Formula  Symmetry  Case  Functional  Remark  Principal ¹H hyperfine value (smallest in size) [MHz]  Principal ¹H hyperfine value (middle in size) [MHz]  Principal ¹H hyperfine value (largest in size) [MHz]
cubic Y2O3  Ia-3  N on O's site next to interstitial H, charge -1, spin 1/2, about C1 symmetry, nucleus: H with 1 N at 1.03 Å and 3 Y at 2.37 to 2.53 Å, part of the defect, 2.53 Å from the atom with the most spin  HSE06 hybrid DFT  this charge is never the stable one  -0.85  1.42  -1.74
α-alumina  R3̄c  (Zr_Al–Hᵢ) defect complex, charge -2, spin 1, about C3 symmetry, nucleus: H with 1 Al at 1.61 Å and 1 Zr at 1.78 Å, part of the defect, 1.78 Å from the atom with the most spin  HSE06 hybrid DFT  -  -6.25  -22.2  -22.2
indium phosphide  -  (B_In–Hᵢ) defect complex, charge 0, spin 1/2, about C3v symmetry, nucleus: H with 1 B at 1.27 Å, part of the defect, 1.94 Å from the atom with the most spin  HSE06 hybrid DFT  this charge is never the stable one  30.0  30.0  102
zircon (ZrSiO₄)  -  (La_Zr–Hᵢ) defect complex, charge +2, spin 1, about C1 symmetry, nucleus: H with 1 O at 0.99 Å and 1 La at 2.67 Å, part of the defect, 6.53 Å from the atom with the most spin  HSE06 hybrid DFT  the defect's images may have set the spin's place  -0.19  -0.27  0.38
gallium phosphide  -  (Vac_P–Hᵢ) defect complex, charge +1, spin 1/2, about Cs symmetry, nucleus: H with 1 Ga at 1.60 Å, part of the defect, 2.79 Å from the atom with the most spin  HSE06 hybrid DFT  this charge is never the stable one  30.6  31.8  48.9
wurtzite AlN  P63mc  Y on Al's site next to interstitial H, charge 0, spin 1/2, about Cs symmetry, nucleus: H with 2 Al at 2.00 Å, 4 N at 2.04 to 2.28 Å and 1 Y at 2.15 Å, part of the defect and with the most spin  HSE06 hybrid DFT  this charge is never the stable one  1081  1081  1088
zinc-blende SiGe  -  (Ga_Si–Hᵢ) defect complex, an ordered alloy, charge -1, spin 1/2, about Cs symmetry, nucleus: H with 1 Si at 1.58 Å and 1 Ge at 1.72 Å, part of the defect, 1.58 Å from the atom with the most spin  HSE06 hybrid DFT  this charge is never the stable one; probably depends on the cell's size  -18.3  -43.5  -43.6